Calculated properties

Calculations on YCuAl (P-62m) with vdW-DF3-opt1 yield a theoretical band gap of 0.0 eV.
Calculations on trigonal Cd$_6$SSe$_5$ (P31m, trigonal) with M08-HX yield a theoretical band gap of 4.0 eV.
With HSE06 hybrid DFT, we obtain for Y5Sc4Rh4 (I4/m) a theoretical band gap of 0.0 eV.
With HSE06 hybrid DFT, we obtain for a (001)-oriented surface of tetragonal Ta$_2$AlO$_6$ (tantalum aluminum oxide) (P4$_2$/mnm, tetragonal) (17.9 Å slab) a theoretical band gap of 1.9 eV.
With HSE12s, we obtain for a (11-20)-oriented rhombohedral Nb$_2$CSb surface (R-3m, rhombohedral) (8.2 Å slab) a theoretical band gap of 0.0 eV.
Calculations on the (001) surface of FrGaS2 (C2/c) (5.4 Å film) with HSE06 hybrid DFT yield a theoretical band gap of 3.8 eV.
With DFT (PBEsol), we obtain for rhombohedral Rb$_2$KCu$_3$P$_2$ (rubidium potassium copper phosphide) (R-3m, rhombohedral) a theoretical band gap of 1.3 eV.
With DFT (PBEsol), we obtain for SrPdAgSi2 (I-4m2) a theoretical band gap of 0.0 eV.
With rMS-RPBEl, we obtain for a (010)-oriented monoclinic In$_3$AsS$_3$ surface (Cm, monoclinic) (8.1 Å slab) a theoretical band gap of 1.8 eV.
With HSE06 hybrid DFT, we obtain for orthorhombic CsMgZn$_3$As$_3$ (cesium magnesium zinc arsenide) (Pmm2, orthorhombic) a theoretical band gap of 1.0 eV.
With LDA (VWN), we obtain for Ta2MoGa (P4/mmm) a theoretical band gap of 0.0 eV.
Calculations on Li3Ba2TaN4 (C2/c) with DFT-LDA yield a theoretical band gap of 2.4 eV.
With HISS+SOC, we obtain for the (100) surface of CsLi2Sb (Pmmn) (19.1 Å film) a theoretical band gap of 1.6 eV.
Calculations on a two-dimensional crystal of tetragonal OsO$_2$Cl$_2$ (I4/mmm, tetragonal) (3 layers thick) with PBEsol+SOC yield a theoretical band gap of 0.0 eV.
With HISS+SOC, we obtain for a (100)-oriented surface of potassium gold chloride KAuCl2 (No. 12) (film 12.2 angstroms in thickness) a theoretical band gap of 5.5 eV.
Calculations on the (100) surface of ScAgSe2 (P212121) (7.9 Å film) with HISS+SOC yield a theoretical band gap of 2.9 eV.